{"compound": "amorphous Nb67Ti33 oxide", "method": "r2SCAN with HSE06's shift", "remark": "a learned potential made the glass", "calculated Tauc gap [eV]": 4.119, "index of refraction at 633 nm": 2.241}
{"compound": "amorphous Hf30Sr29Al21Ti20 oxide", "method": "r2SCAN with HSE06's shift", "remark": "a learned potential made the glass", "calculated Tauc gap [eV]": 4.698, "index of refraction at 633 nm": 1.917}
{"compound": "melt-quenched amorphous Ge–Sb–Se (28 at.% Ge, 39 at.% Sb and 33 at.% Se)", "method": "r2SCAN with HSE06's shift", "remark": "a learned potential made the glass; this method failed a lab check: Tauc gap, between like materials", "calculated Tauc gap [eV]": 0.444}
{"compound": "melt-quenched amorphous In–Ge–Se (14 at.% In, 49 at.% Ge and 37 at.% Se)", "method": "r2SCAN with HSE06's shift", "remark": "a learned potential made the glass; this method failed a lab check: Tauc gap, between like materials", "calculated Tauc gap [eV]": 0.532}